Computed values

According to hybrid DFT (HSE06), V_O–S complex near the a-HfO2/a-In3GaZn2O8 interface (depth in a-In3GaZn2O8 = 0.5 Å, relative to interface 1) (remark: one site in one model; the glass itself may hold the carrier; includes a wider rearrangement of the stack; this method missed its lab check) has an Et − Ev (+6/0), a-In3GaZn2O8 of 1.58 eV.

According to hybrid DFT (HSE06), interstitial O near the a-Al2O3/a-In3GaZn2O8 interface (5.0 Å from interface 2 in a-Al2O3, coordinated by 2 Al and 1 O in the 0 charge state and by 3 Al in the -2 charge state) (remark: one site in one model; a metastable level; its depth differs with its charge; this method missed its lab check) has an Et − Ev (0/-1), a-In3GaZn2O8 of 2.17 eV, an Ec − E(0/-1), amorphous In3GaZn2O8 of 0.09 eV, an Et − Ev (0/-1), a-Al2O3 of 2.43 eV, an Ec − E(0/-1), amorphous Al2O3 of 3.00 eV, an Et − Ev (-1/-2), a-In3GaZn2O8 of 0.93 eV and an Ec − E(-1/-2), amorphous In3GaZn2O8 of 1.33 eV.